Simulation summary

Formula  Space group  Functional  Formation energy from the elements [eV/atom]
Br₃I₃K₈O  R3̄m  r2SCAN+rVV10  -1.69
BiCeLiS₄  Imma  r2SCAN+rVV10  -1.32
Au₃Pt₅  Pmmm  r2SCAN  0.06
RbTlMgI4  P21/m  r2SCAN+rVV10  -1.20
Ba2Au3Ga4Bi  P-4m2  r2SCAN  -0.58
Ti₂O(PO₄)₂·H₂O  P2₁  r2SCAN  -2.53
Br₈NpRbSn₂  P2/m  r2SCAN+U  -1.36
FHg₂Tl  Pmmn  r2SCAN+rVV10  -0.89
Hf3CAs  Cmcm  r2SCAN  -1.03
Ir₄Mg₂Si₄Sr  I4̄2m  r2SCAN  -0.79
CGa₂Ti₆  P6̄2m  r2SCAN  -0.49
Ga₅HO₈  P6₃mc  r2SCAN  -1.97
Cl₆CrInRb  C2  r2SCAN+U+rVV10  -1.57
Ba₅In₂Sn  I4/mcm  r2SCAN  -0.57
Mn2Pd3Au2  C2/m  r2SCAN  -0.37
AcSeCl  Pnma  r2SCAN+rVV10  -2.69
Br₄CdCsGa  P2₁/m  r2SCAN+rVV10  -1.17
monoclinic Na3YCl6  P21/c  r2SCAN+rVV10  -2.37
Al₃IrTi₂  P6₃/mmc  r2SCAN  -0.71
Pt2FeAl  P4/mmm  r2SCAN  -0.70
Pb₅S₄Se  I4/mmm  r2SCAN+rVV10  -0.66
NbNi₆Sc  Pmm2  r2SCAN  -0.31
Ir₃NiSi₄Zr₂  P4̄m2  r2SCAN  -0.93
KNpVBr6  P-31c  r2SCAN+U  -1.70
BH₅K₂  Imm2  r2SCAN  -0.36
F₈Pu₂Ti  C2/m  r2SCAN+U  -3.89
V3CrNi12  P4/mmm  r2SCAN  -0.13
Ag2SbTe2Se  Cmc21  r2SCAN+rVV10  -0.03
GePd₅Sc₂  Pbam  r2SCAN  -0.81
Mg2HgF6  P-31m  r2SCAN  -3.06
N₃PaTh₂  C2/m  r2SCAN  -1.75
AlSc₁₄Zr  Amm2  r2SCAN  0.00